DFT results

Ba4Ru3O10 (No. 64) by r2SCAN -> heat of formation -2.16 eV per atom
ZnAl2S4 (I-4) by r2SCAN+rVV10 -> heat of formation -1.20 eV per atom
LuFeCo2 (No. 166) by r2SCAN -> heat of formation -0.19 eV per atom
Y4ZrN5 (No. 71) by r2SCAN -> heat of formation -1.96 eV per atom
Ca2Zn16Al (No. 160) by r2SCAN -> heat of formation -0.21 eV per atom
BaAu12 (No. 139) by r2SCAN -> heat of formation -0.22 eV per atom
Mg2InN (No. 194) by r2SCAN -> heat of formation -0.57 eV per atom
ZnGa4P4S (No. 160) by r2SCAN -> heat of formation -0.60 eV per atom
LiBa3Ru2O9 (Cmcm) by r2SCAN -> heat of formation -2.15 eV per atom
Li2CdSnTe4 (No. 121) by HSE06+D3 -> heat of formation -0.62 eV per atom
SbAsSe3 (No. 62) by r2SCAN -> heat of formation -0.19 eV per atom
Ta4Mo3Fe (No. 47) by r2SCAN -> heat of formation -0.14 eV per atom
CdAsP (I212121) by r2SCANh -> heat of formation -0.16 eV per atom
β-MnO2 (P42/mnm) by r2SCAN+U -> heat of formation -1.84 eV per atom [lab value: formation enthalpy = -124.2 kcal/mol, or -1.795 eV/atom (pyrolusite, 298 K)]
ScReAl (No. 74) by r2SCAN -> heat of formation -0.47 eV per atom
InGeO3 (No. 162) by r2SCAN+rVV10 -> heat of formation -1.70 eV per atom
MgInF5 (No. 15) by r2SCAN -> heat of formation -3.11 eV per atom
stannite Cu2CdSiTe4 (No. 121) by r2SCAN+rVV10 -> heat of formation -0.20 eV per atom
YCoSn (No. 62), NM calculation by r2SCAN -> heat of formation -0.42 eV per atom
Mn4Fe2Ga3 (C2/m) by r2SCAN -> heat of formation -0.14 eV per atom
LaGe (No. 63) by r2SCAN -> heat of formation -0.94 eV per atom
ordered Rb0.5Na0.5Hg2 (No. 191) by r2SCAN+rVV10 -> heat of formation -0.27 eV per atom
Mg8Cd4Zn4OS15 (No. 8) by r2SCANh -> heat of formation -1.33 eV per atom
Mg3Ir3Si8 (No. 216) by r2SCAN -> heat of formation -0.48 eV per atom
hydrohalite (NaCl·2H2O) by r2SCAN+rVV10 -> heat of formation -1.33 eV per atom
ZnSO4 (No. 82) by r2SCAN+rVV10 -> heat of formation -1.57 eV per atom [lab value: ZnSO4 (Pnma): formation enthalpy = -983 kJ/mol (298 K)]
Th3Si2S (No. 71) by r2SCAN -> heat of formation -1.22 eV per atom
AlSbO4 (No. 12) by r2SCAN -> heat of formation -2.19 eV per atom
WC-type ZrSe (No. 187) by r2SCAN+rVV10 -> heat of formation -1.59 eV per atom
In27SbP26 (No. 216) by r2SCAN+rVV10 -> heat of formation -0.34 eV per atom
Ti3V3C (No. 227) by r2SCAN -> heat of formation -0.22 eV per atom
K2SiAs2 (No. 72) by r2SCAN+rVV10 -> heat of formation -0.58 eV per atom